Computed values

With RPBE//r2SCAN+rVV10, we obtain for the etch step Cl(g) → Cl (on its neighbour Si), with none of the surface's bonds parted (the first reaction of Cl• near the Si-Si back bond of (*Si)2(*SiCl)SiCl; doped with As; As in place of a subsurface Si, two bonds from the site) on dimer-reconstructed Si(100)-(2×1) surface with each dimer atom capped by one Cl (1.18 nm² supercell) (remark: r2SCAN+rVV10 missed its lab check on barriers; a lower path may exist; another bond may react more easily; semilocal DFT tends to lower or remove radicals' barriers; the etchant has already bound at the start; the saddle may be that of another motion) an activation barrier (from the start of the path) of 0.01 eV.
Calculations on the ligand transfer O* + SiF4 → O-SiF3* + F*, which hands F to a top Si atom (originally bonded to 4 O) on amorphous SiO₂ with 1.4 free OH per nm² (1.45 nm² supercell) with HSE06-D3(BJ)//r2SCAN+rVV10 (remark: not checked against measurements; one patch of a glass that a learned potential made; the site is in a strained three-membered ring; the surface is metastable, as it has a lower form) yield an activation barrier (from the adsorbed state) of 0.98 eV, a transition-state energy (relative to the separated reactants) of 0.54 eV, a reverse barrier of 2.44 eV and an overall barrier (largest rise from any state to a later one) of 0.98 eV.
With r2SCAN+rVV10, we obtain for the etch step *RuCl3 + *Cl → RuCl4(g) (the Ru is an adatom, and takes Cl from the terrace) on Ru(101̄0) bearing 6.5 terrace Cl per nm² (0.92 nm² supercell) (remark: not checked against measurements; its electronic state is in doubt; r2SCAN+rVV10's magnetism here may be an artefact) an activation barrier of 0.51 eV and a reverse barrier (from the adsorbed products) of 0.39 eV.
With HSE06-D3(BJ)//r2SCAN+rVV10, we obtain for the reaction S-H* + ZnEt2 → S-ZnEt* + C2H6 (first ligand exchange) on Ge(100)-(2×1) with SH-Ge-Ge-H dimers, all oriented the same way along the row (1.28 nm² supercell) (remark: r2SCAN+rVV10 missed its lab check on barriers) an activation barrier (from the adsorbed state) of 0.59 eV, a transition-state energy (relative to the separated reactants) of -0.14 eV, a reverse barrier (from the adsorbed products) of 2.00 eV and an overall barrier (largest rise from any state to a later one, desorption included) of 0.59 eV.
With rev-vdW-DF2//r2SCAN+rVV10, we obtain for the reaction Al(CH3)2* + H* → AlCH3* + CH4(g) (elimination from an adsorbed fragment; the group's CH3 leaves with the other site's H) at two bonded surface atoms (Ga-H and N-Al(CH3)2) on otherwise clean GaN(10-10) (1.32 nm² cell) (remark: not checked against measurements; the surface rearranged as it relaxed) an activation barrier (from the start of the path) of 1.94 eV and a reverse barrier (from the adsorbed products) of 1.10 eV.
With HSE06-D3(BJ)//r2SCAN+rVV10 with a ωB97M-V cluster correction, we obtain for the reaction CH3* + H* → CH4(g) (recombinative desorption) at facing atoms of two dimer rows (Si-CH3 and Ge-H) on otherwise H-covered Si(001)-2×1 (2.36 nm² cell) (remark: r2SCAN+rVV10 missed its lab check on barriers) an activation barrier of 3.38 eV.
Calculations on the etch step (*N)3SiF + HCl(g) → (*N)2SiClF + *NH (HCl breaking the Si-N back bond) on amorphous Si3N4 with 4.3 NH2 and 4.3 NH per nm² (at the Si that starts bonded to F at 1.60, N at 1.73, N at 1.76 and N at 1.78 Å, whose 1.73 Å bond breaks, 1.16 nm² cell) with HSE06-D3(BJ)//r2SCAN+rVV10 (remark: r2SCAN+rVV10 missed its lab check on barriers; a higher saddle may lie on the way; a lower path may exist; a proton is already shared or passed in the adsorbed state; its edge-sharing tetrahedra may be unusually reactive; one patch of a glass that a learned potential made; one site of one small amorphous model; the surface is metastable, as it has a lower form) yield an activation barrier (from the adsorbed state) of 1.69 eV.
Calculations on the etch step *GaCl2 + HCl(g) → *GaCl2-Cl + H (on 1 P), where Cl is shared with Ga (HCl splitting its H-Cl bond; once the site has reacted with 2 HCl) on clean GaP(110) surface (1.25 nm² supercell) with r2SCAN+rVV10 (remark: not checked against measurements) yield an activation barrier (from an intermediate) of 1.29 eV, a transition-state energy (relative to the separated reactants) of -0.26 eV and a reverse barrier (from an intermediate) of 1.66 eV.
Calculations on the reaction O-H* + InEt3 → O-InEt2* + C2H6 (first ligand exchange) on hydroxylated rutile SnO2(110), with 4.7 terminal OH and 4.7 bridging OH per nm² (1.29 nm² cell) with RPBE//r2SCAN+rVV10 (remark: r2SCAN+rVV10 missed its lab check on barriers; a lower path may exist; charge probably enters the slab's conduction band, so it's sensitive to the k-mesh and method; other bonds change too; sensitive to the slab's thickness) yield an activation barrier (from the adsorbed state) of 0.58 eV and an overall barrier (largest rise from any state to a later one, desorption included) of 0.92 eV.
Calculations on the reaction O-In(acac)2* + H2O → O-In(OH)(acac)* + Hacac (co-reactant's ligand exchange; following O-H* + In(acac)3 → O-In(acac)2* + Hacac; the grafted In is bonded to two O of the surface) on amorphous InGaZnO₄ with 6.9 OH/nm² (1.16 nm² supercell) with RPBE//r2SCAN+rVV10 (remark: r2SCAN+rVV10 missed its lab check on barriers; a higher saddle may lie on the way; one patch of a glass that a learned potential made) yield an activation barrier (largest rise from a minimum to a saddle) of 1.26 eV and a transition-state energy (relative to the separated reactants) of 0.61 eV.
Calculations on the reaction H* + H* → H2(g) (recombinative desorption) at two bonded surface atoms (In-H and As-H) on otherwise uncovered (110) surface of InAs (1.57 nm² supercell) with rev-vdW-DF2//r2SCAN+rVV10 (remark: r2SCAN+rVV10 missed its lab check on barriers) yield an activation barrier of 1.24 eV and a reverse barrier (from the adsorbed products) of 1.51 eV.
Calculations on the reaction Ta(NMe2)5 → Ta(NMe2)4* + NMe2* (dissociative adsorption) on bare Al(111) facet (1.10 nm² supercell) with r2SCAN+rVV10 (remark: this method missed its lab check on barriers; a lower path may exist; the saddle may be that of another motion) yield an activation barrier (from the adsorbed state) of 0.89 eV, a transition-state energy (relative to the separated reactants) of 0.06 eV and an overall barrier (largest rise from any state to a later one) of 0.89 eV.
With RPBE//r2SCAN+rVV10, we obtain for the reaction N-H* + BCl3 → N-BCl2* + HCl (first ligand exchange) on TiN(111) terminated by a full NH layer at the next N lattice sites (0.93 nm² supercell) (remark: r2SCAN+rVV10 missed its lab check on barriers) an activation barrier (from the adsorbed state) of 0.86 eV, a transition-state energy (relative to the separated reactants) of 1.02 eV, a reverse barrier (largest rise from a minimum to a saddle) of 1.20 eV and an overall barrier (largest rise from any state to a later one, desorption included) of 1.02 eV.
With r2SCAN+rVV10, we obtain for the ligand transfer O* + SiF4 → O-SiF3* + F*, which hands F to a top Hf atom (originally bonded to 6 O) on uncovered monoclinic HfO₂ (1̄11) (1.31 nm² supercell) (remark: not checked against measurements; a higher saddle may lie on the way; the saddle covers only a later part of the step) an activation barrier (from the adsorbed state) of 0.12 eV and a transition-state energy (relative to the separated reactants) of -1.95 eV.
With r2SCAN+rVV10, we obtain for the reaction NH3 → NH2* + H* (dissociative adsorption) on bare GaAs(110) (1.35 nm² cell) (remark: this method missed its lab check on barriers) an activation barrier (from the adsorbed state) of 2.11 eV, a transition-state energy (relative to the separated reactants) of 0.77 eV and a reverse barrier of 0.54 eV.
Calculations on the reaction PH3(g) → PH2* + H* (dissociative adsorption) at two neighbouring top atoms (bare C and bare C) on 4H-SiC(0001̄) with H on all other sites (0.98 nm² supercell) with RPBE//r2SCAN+rVV10 (remark: r2SCAN+rVV10 missed its lab check on barriers; a spin crossing wasn't calculated) yield an activation barrier (from the adsorbed state) of 0.00 eV, a transition-state energy (relative to the separated reactants) of -0.97 eV and a reverse barrier of 2.30 eV.
With HSE06-D3(BJ)//r2SCAN+rVV10, we obtain for the reaction SnH4(g) → SnH3* + H* (dissociative adsorption; SnH3 goes to the Sn atom and H to the Ge atom) at the two atoms of one dimer (bare Ge and bare Sn) on Ge(001)-(2×1):H surface, apart from the reacting sites (2.56 nm² supercell) (remark: r2SCAN+rVV10 missed its lab check on barriers; the saddle covers only part of the step) an activation barrier (from the adsorbed state) of 0.24 eV and a transition-state energy (relative to the separated reactants) of -0.42 eV.
Calculations on the reaction F* + SiMe3* → SiMe3F (ligand's removal by a reducing agent's fragment; following SiMe3F → SiMe3* + F*; the grafted Si is bonded to three Cu of the surface) on bare Cu(111) facet (0.88 nm² supercell) with RPBE//r2SCAN+rVV10 (remark: not checked against measurements) yield an activation barrier of 0.62 eV and a reverse barrier (from the adsorbed products) of 2.19 eV.
Calculations on the ligand transfer F* + Al(C2H5)3 → C2H5* + AlF(C2H5)2, which hands C2H5 to a top Li atom (originally bonded to 5 F) on LiF(100) (1.18 nm² cell) with HSE06-D3(BJ)//r2SCAN+rVV10 (remark: r2SCAN+rVV10 missed its lab check on barriers; a higher saddle may lie on the way; a lower path may exist; the saddle covers only part of the step) yield an activation barrier (from the adsorbed state) of 2.39 eV, a transition-state energy (relative to the separated reactants) of 0.88 eV, a reverse barrier (from an intermediate) of 1.42 eV and an overall barrier (largest rise from any state to a later one, desorption included) of 3.01 eV.
Calculations on the etch step *NH2 + *NH → *N + NH3(g) (NH3 forming from NH2 and a neighbouring NH; once the site has reacted with 3 HBr) on pristine AlN(101̄0) (cell area 0.93 nm²) with RPBE//r2SCAN+rVV10 (remark: not checked against measurements; the initial surface may have a lower form) yield an activation barrier of 2.92 eV and a reverse barrier (from the adsorbed products) of 0.32 eV.
Calculations on the reaction GaCl3(g) → GaCl2* + Cl* (dissociative adsorption; GaCl2 goes to the As atom and Cl to the Al atom) at two bonded surface atoms (bare Al and bare As) on bare AlAs (110) surface (cell area 1.36 nm²) with r2SCAN+rVV10 (remark: this method missed its lab check on barriers; the saddle may be that of another motion) yield an activation barrier (from the adsorbed state) of 0.72 eV and a transition-state energy (relative to the separated reactants) of -2.06 eV.
With ωB97M-V//r2SCAN+rVV10, we obtain for the reaction O-Sn(tBu)(NMe2)2* + H2O → O-Sn(tBu)(NMe2)(OH)* + HNMe2 (co-reactant's ligand exchange; following O-H* + Sn(tBu)(NMe2)3 → O-Sn(tBu)(NMe2)2* + HNMe2; the grafted Sn is bonded to one O of the surface) on hydroxylated (111) surface of bixbyite-type In₂O₃, bearing 3.4 bridging OH groups per square nanometre (1.78 nm² supercell) (remark: r2SCAN+rVV10 missed its lab check on barriers; a higher saddle may lie on the way) an activation barrier (from the adsorbed state) of 1.25 eV, a transition-state energy (relative to the separated reactants) of 0.51 eV and a reverse barrier (from the adsorbed products) of 0.69 eV.
Calculations on the reaction Zn-O + NH3 → Zn-NH2 + H-O of one molecule with one Zn-O bond in amorphous ZnSnO3 (at one 2.01 Å bond picked for a low transition state, with the attacked Zn bonded to 4 O, and the leaving O to 2 Sn and 1 Zn at angles of 98° and 132° to the bond) with rev-vdW-DF2 on r2SCAN+rVV10 geometries (remark: barely checked against measurements; a learned potential made the glass; other bonds change too; probably about 0.2 eV too low, to judge by coupled cluster on molecules; the search is unsure in glasses with a metal; a higher saddle may lie on the way) yield an activation barrier (from the molecule's lowest state beside the bond) of 0.55 eV.
Calculations on the reaction AsH2* → AsH* + H* (decomposition of an adsorbed fragment; the group's H moves to a surface P atom that is three or more bonds from its site) at two bonded surface atoms (In-AsH2 and P-H) on otherwise clean InP(110) (1.47 nm² cell) with r2SCAN+rVV10 (remark: this method missed its lab check on barriers) yield an activation barrier of 1.15 eV and a reverse barrier of 0.57 eV.